Calculated properties

We ran DFT (LDA) on SnHg3Se2Te2 (Fmm2, No. 42) and found that its atomic volume is 25.4 A^3/atom.